DFT results

crystal, space group, case, functional, remark, result
WNiIr2, No. 47, -, DFT (r2SCAN), -, electric field gradient V_zz at Ir 5.14 ×10²¹ V/m²; quadrupole asymmetry parameter for iridium 0.34; modulus of the iridium nuclear quadrupole coupling e²Qq/h 101 MHz; frequency of the uppermost Ir NQR line 51.7 MHz
Nb2AuGa, No. 123, -, DFT (r2SCAN), -, modulus of the gold nuclear quadrupole coupling e²Qq/h 341 MHz; frequency of the uppermost Au NQR line 171 MHz
NaNpS2, R-3m, -, DFT (r2SCAN), -, net magnetization 1.00 μ_B/atom
NbFeRuPt, No. 47, -, DFT (r2SCAN), -, electric field gradient V_zz at Pt 10.1 ×10²¹ V/m²; quadrupole asymmetry parameter for platinum 0.38
tetragonal BiOF(001)/cubic SiGe(110) heterojunction, -, -, r2SCAN+rVV10 with HSE06 band edges, this method missed its lab check, conduction band offset (BiOF relative to SiGe) -0.87 eV
rhodium(III) oxide(II), -, "O vacancy, site 4c at 0 0.55 0.25", hybrid DFT (HSE06), -, trap depth E_c − E_t (−1/−2) 0.58 eV
ErNiO3, P21/c, -, DFT (r2SCAN), -, Curie temperature excluding 4f moments 204 K; Curie–Weiss temperature excluding 4f moments -14 K; magnon stiffness constant D 233 meV Å²; exchange constant A 1.8 pJ/m
amorphous Ti0.8Si0.2O2 on GaN, -, -, r2SCAN with hybrid band edges, a learned potential made the glass; this method failed a lab check: barrier for electrons, electron tunneling barrier 1.045 eV
CoPt5, No. 38, -, r2SCAN with spin–orbit coupling, -, μ_orb of Co (spins ∥ a) 0.029 μ_B; orbital moment per Co atom (M ∥ c) 0.059 μ_B
Au2Zn, I4/mmm, -, DFT (r2SCAN), -, electric field gradient V_zz at Au 3.28 ×10²¹ V/m²; quadrupole asymmetry parameter for gold 0.00; modulus of the gold nuclear quadrupole coupling e²Qq/h 43.4 MHz; frequency of the uppermost Au NQR line 21.7 MHz
Ba8Ir2Au, C2/m, 197Au Mössbauer spectrum, DFT (r2SCAN), -, quadrupole splitting ΔE_Q of Au 0.85 mm/s; electric field gradient V_zz at Au 7.85 ×10²¹ V/m²; quadrupole asymmetry parameter for gold 0.30
Ag2SbO4, No. 91, -, r2SCAN shifted to the HSE06 gap, -, "linear absorption coefficient (direct transitions, 589 nm) 29 per μm"